Calculated properties

hexagonal gallium(III) nitride, Fᵢ–Al_Ga complex, 0 charge state, S = 1/2, symmetry close to Cs
functional: r2SCAN on HSE06 geometries
remark: this charge is never the stable one
total aluminum spin population: 0.00 electrons
total fluorine spin population: 0.08 electrons
total gallium spin population: -0.01 electrons
total nitrogen spin population: 0.93 electrons

α-cristobalite SiO₂(101) with 4.9 Q³ silanols/nm², O atom (in C4H12NO3Si; bonded to O and Si) of the adsorbed product of the step O-SiMe2(NMe2)* + O3 → O-SiMe(NMe2)(OOOMe)* (earlier: SiMe2(NMe2)2 binds at O-H and loses NMe2 as HNMe2), coverage 0.61 × 10¹⁴ cm⁻²
functional: r2SCAN ΔSCF on r2SCAN+rVV10 geometries
remark: its lab check passed, but had no case like this; the product may have lower forms
initial-state component of the O 1s binding energy shift with respect to the substrate line: 0.62 eV

gaseous MeSH, name: methanethiol
functional: binary-encounter-Bethe (BEB) theory on G0W0 levels//ωB97X-D3(BJ)
remark: this method missed its lab check
maximum total electron-impact ionization cross section: 7.54 Å²

reaction SiBrCH₃* → CH₃* + SiBr* on Si/Ti-terminated C54-TiSi₂(131) (axes a < b < c)
functional: rev-vdW-DF2
remark: not checked against measurements
ΔE_rxn (species adsorbed separately): 0.50 eV